Calculated properties

RbYMnWO6 [P21] by r2SCAN+U → field gradient Vzz (Mn) 6.07 ×10²¹ V/m², field gradient's asymmetry (Mn) 0.21, quadrupole coupling size (Mn) 48.4 MHz, highest NQR line (Mn) 14.4 MHz, field gradient Vzz (W) -6.84 ×10²¹ V/m², field gradient's asymmetry (W) 0.72
monoclinic BNiSe3 [C2/m, No. 12] by r2SCAN+rVV10 → field gradient Vzz (Ni) 1.70 ×10²¹ V/m², field gradient's asymmetry (Ni) 0.05, quadrupole coupling size (Ni) 6.64 MHz, highest NQR line (Ni) 3.32 MHz, field gradient Vzz (B) -1.48 ×10²¹ V/m², field gradient's asymmetry (B) 0.02
orthorhombic MoW3 [Cmmm, No. 65] by r²SCAN → field gradient Vzz (Mo) -1.18 ×10²¹ V/m², field gradient's asymmetry (Mo) 0.99, quadrupole coupling size (Mo) 0.628 MHz, highest NQR line (Mo) 0.166 MHz
tetragonal AgCuGaInTe4 [I-4, No. 82] by r2SCAN+rVV10 → field gradient Vzz (In) 1.69 ×10²¹ V/m², field gradient's asymmetry (In) 0.00, quadrupole coupling size (In) 31.5 MHz, highest NQR line (In) 5.26 MHz, field gradient Vzz (Ga) -0.52 ×10²¹ V/m², field gradient's asymmetry (Ga) 0.00
monoclinic CTe2Y6 [P2_1/c, No. 14] by r2SCAN+rVV10 → field gradient Vzz (C) -0.69 ×10²¹ V/m², field gradient's asymmetry (C) 0.76, field gradient Vzz (Te) -6.73 ×10²¹ V/m², field gradient's asymmetry (Te) 0.02
tetragonal CCr2NpSi2 [P4/mmm, No. 123] by r²SCAN → field gradient Vzz (Cr) -5.53 ×10²¹ V/m², field gradient's asymmetry (Cr) 0.16, quadrupole coupling size (Cr) 20.1 MHz, highest NQR line (Cr) 10.1 MHz, field gradient Vzz (Si) 1.84 ×10²¹ V/m², field gradient's asymmetry (Si) 0.00
monoclinic F6Li2RhTl [C2/c, No. 15] by r²SCAN → field gradient Vzz (Li) 0.049 ×10²¹ V/m², field gradient's asymmetry (Li) 0.44, quadrupole coupling size (Li) 0.048 MHz, highest NQR line (Li) 0.025 MHz, field gradient Vzz (Tl) -9.92 ×10²¹ V/m², field gradient's asymmetry (Tl) 0.61
hexagonal AsC2GaSc4 [P-6m2, No. 187] by r²SCAN → field gradient Vzz (As) -23.8 ×10²¹ V/m², field gradient's asymmetry (As) 0.00, quadrupole coupling size (As) 179 MHz, highest NQR line (As) 89.6 MHz